Calculated properties

Mg3Ru3Ga2B (P-62m), neutral B-on-Ru antisite, 27-atom cell
functional: r2SCAN
largest atomic shift in the host crystal: 0.338 Å

ordered Hf0.25Zr0.75S1.5Se0.5 (P1), Se_i⁰, supercell of 24 atoms
functional: r²SCAN+D3(BJ)
largest atomic shift in the host crystal: 1.173 Å

RbMgBO3 (P2_13), B_i⁰, supercell of 24 atoms
functional: r2SCAN
largest atomic shift in the host crystal: 1.779 Å

Mg6ZnGa (C2/m), B_i⁰, supercell of 32 atoms
functional: r2SCAN
largest atomic shift in the host crystal: 0.134 Å

Co3Pd (P4/mmm), O_i⁰, supercell of 32 atoms
functional: r2SCAN
largest atomic shift in the host crystal: 0.176 Å

Ca2AlNbO6 (P2_1/c), O_i⁰, supercell of 40 atoms
functional: r2SCAN
largest atomic shift in the host crystal: 0.889 Å

Y8Pt3PSe4 (R-3m), Pt_i⁰, supercell of 32 atoms
functional: PBEsol
largest atomic shift in the host crystal: 0.630 Å

SrCaAuAl (Amm2), Ca_i⁰, supercell of 24 atoms
functional: r2SCAN
largest atomic shift in the host crystal: 1.672 Å

YRuIn3 (Pm-3m), In_i⁰, supercell of 30 atoms
functional: r2SCAN
largest atomic shift in the host crystal: 0.689 Å

ordered Rb0.5Na0.5TaO3 (P4/mmm), H_i⁰, supercell of 30 atoms
functional: r2SCAN
largest atomic shift in the host crystal: 0.303 Å

ordered In0.5Ga0.25Al0.25P (P3m1), Al_i⁰, supercell of 32 atoms
functional: r2SCAN
largest atomic shift in the host crystal: 0.078 Å

HgTl2F2 (I4/mmm), Tl_i⁰, supercell of 25 atoms
functional: r2SCAN
largest atomic shift in the host crystal: 1.209 Å